DFT results

| crystal | symmetry | system | functional | frequency at 50% cumulative lattice thermal conductivity for 100 nm grains [cm-1] | frequency at 90% cumulative lattice thermal conductivity for 100 nm grains [cm-1] |
|---|---|---|---|---|---|
| Cd₂Ta₂O₇ | Fd-3m | calculated at 300 K | DFT-r2SCAN | 103 | 356 |